DFT results

WCoPt (Imm2), -2% uniaxial strain along [010] by PBEsol+DMFT => max. long-lived d moment (PM state) 0.282 μ_B, largest instantaneous d-electron local moment 1.483 μ_B, quasiparticle mass enhancement factor m*/m_b 1.362
Co2IrSi3 (P4/mmm) by PBEsol+DMFT => max. long-lived d moment (PM state) 0.198 μ_B, largest instantaneous d-electron local moment 1.312 μ_B, quasiparticle mass enhancement factor m*/m_b 1.351
In2Ni3Se2 (R-3m), at 16 GPa by PBEsol+DMFT => max. long-lived d moment (PM state) 0.054 μ_B, largest instantaneous d-electron local moment 0.963 μ_B, quasiparticle mass enhancement factor m*/m_b 1.222
Ni3Ti4 (P6/mmm) by PBEsol+DMFT => max. long-lived d moment (PM state) 0.192 μ_B, largest instantaneous d-electron local moment 1.666 μ_B, quasiparticle mass enhancement factor m*/m_b 1.244
Mn3Al2Nb (P4/mmm), on the lattice of HfAl2Mn3 by PBEsol+DMFT => max. long-lived d moment (PM state) 3.032 μ_B, largest instantaneous d-electron local moment 3.291 μ_B
FeB-type TiSi, -0.8% biaxial strain in the (100) plane by PBEsol+DMFT => max. long-lived d moment (PM state) 0.039 μ_B, largest instantaneous d-electron local moment 1.638 μ_B, quasiparticle mass enhancement factor m*/m_b 1.136
rock-salt TiN, +3.6% shear strain between [001] and [110] by PBEsol+DMFT => max. long-lived d moment (PM state) 0.075 μ_B, largest instantaneous d-electron local moment 1.428 μ_B, quasiparticle mass enhancement factor m*/m_b 1.183
MoV2TiS6 (R3) by PBEsol+DMFT => max. long-lived d moment (PM state) 1.938 μ_B, largest instantaneous d-electron local moment 2.445 μ_B
ordered VCoSi0.25Ge0.75 (P-43m), at 8 GPa by PBEsol+DMFT => max. long-lived d moment (PM state) 0.000 μ_B, largest instantaneous d-electron local moment 1.840 μ_B
AlNi2Si2 (P-3m1) by PBEsol+DMFT => max. long-lived d moment (PM state) 0.000 μ_B, largest instantaneous d-electron local moment 0.940 μ_B, quasiparticle mass enhancement factor m*/m_b 1.062
Bi2Mn2Ba (I4/mmm), at 1 GPa by PBEsol+DMFT => max. long-lived d moment (PM state) 4.701 μ_B, largest instantaneous d-electron local moment 4.735 μ_B
CoCa3C4 (C2/m), -0.5% biaxial strain in the (100) plane by PBEsol+DMFT => max. long-lived d moment (PM state) 0.400 μ_B, largest instantaneous d-electron local moment 1.371 μ_B, quasiparticle mass enhancement factor m*/m_b 1.726
SnRu (Pm-3m) by PBEsol+DMFT => max. long-lived d moment (PM state) 0.064 μ_B, largest instantaneous d-electron local moment 1.429 μ_B, quasiparticle mass enhancement factor m*/m_b 1.152
NiCN2 (Cmcm) by PBEsol+DMFT => max. long-lived d moment (PM state) 1.699 μ_B, largest instantaneous d-electron local moment 1.789 μ_B
Co6Ti4ScLu (I4/mmm) by PBEsol+DMFT => max. long-lived d moment (PM state) 0.415 μ_B, largest instantaneous d-electron local moment 1.617 μ_B, quasiparticle mass enhancement factor m*/m_b 1.621
PdNi3V2 (Pmm2) by PBEsol+DMFT => max. long-lived d moment (PM state) 0.307 μ_B, largest instantaneous d-electron local moment 1.950 μ_B, quasiparticle mass enhancement factor m*/m_b 1.430
CrNb2CN2 (Pm) by PBEsol+DMFT => max. long-lived d moment (PM state) 0.330 μ_B, largest instantaneous d-electron local moment 1.965 μ_B, quasiparticle mass enhancement factor m*/m_b 1.258
Co2SrP2 (P3221) by PBEsol+DMFT => max. long-lived d moment (PM state) 0.064 μ_B, largest instantaneous d-electron local moment 1.372 μ_B
MnTiBaSb2O (Pmmm) by PBEsol+DMFT => max. long-lived d moment (PM state) 3.830 μ_B, largest instantaneous d-electron local moment 3.947 μ_B
TiNb3C2Ge2 (P3m1) by PBEsol+DMFT => max. long-lived d moment (PM state) 0.117 μ_B, largest instantaneous d-electron local moment 1.696 μ_B, quasiparticle mass enhancement factor m*/m_b 1.085
AlRuMg (Pmmm) by PBEsol+DMFT => max. long-lived d moment (PM state) 0.226 μ_B, largest instantaneous d-electron local moment 1.351 μ_B, quasiparticle mass enhancement factor m*/m_b 1.397
Mo3Ta (P2/m) by PBEsol+DMFT => max. long-lived d moment (PM state) 0.000 μ_B, largest instantaneous d-electron local moment 1.746 μ_B, quasiparticle mass enhancement factor m*/m_b 1.074
inverse Heusler SnRuMn2 by PBEsol+DMFT => max. long-lived d moment (PM state) 3.648 μ_B, largest instantaneous d-electron local moment 3.791 μ_B
YNbN2 (P63/mmc) by PBEsol+DMFT => max. long-lived d moment (PM state) 0.000 μ_B, largest instantaneous d-electron local moment 1.579 μ_B
ZnRu2Y2 (Immm) by PBEsol+DMFT => max. long-lived d moment (PM state) 0.178 μ_B, largest instantaneous d-electron local moment 1.479 μ_B, quasiparticle mass enhancement factor m*/m_b 1.201
Mo3S5Se (P3m1) by PBEsol+DMFT => max. long-lived d moment (PM state) 0.071 μ_B, largest instantaneous d-electron local moment 1.736 μ_B
TiSiC2 (P3m1) by PBEsol+DMFT => max. long-lived d moment (PM state) 0.065 μ_B, largest instantaneous d-electron local moment 1.460 μ_B
InGeCrF6 (P3) by PBEsol+DMFT => max. long-lived d moment (PM state) 2.959 μ_B, largest instantaneous d-electron local moment 3.041 μ_B
Ni2TaSi2 (Fmmm) by PBEsol+DMFT => max. long-lived d moment (PM state) 0.025 μ_B, largest instantaneous d-electron local moment 0.944 μ_B, quasiparticle mass enhancement factor m*/m_b 1.105
WVCN (Pm) by PBEsol+DMFT => max. long-lived d moment (PM state) 0.042 μ_B, largest instantaneous d-electron local moment 1.712 μ_B, quasiparticle mass enhancement factor m*/m_b 1.144
SrRuO3 (Imma) by PBEsol+DMFT => max. long-lived d moment (PM state) 1.209 μ_B, largest instantaneous d-electron local moment 1.851 μ_B, quasiparticle mass enhancement factor m*/m_b 2.575
AuAg2MnS4 (I-42m) by PBEsol+DMFT => max. long-lived d moment (PM state) 2.822 μ_B, largest instantaneous d-electron local moment 3.225 μ_B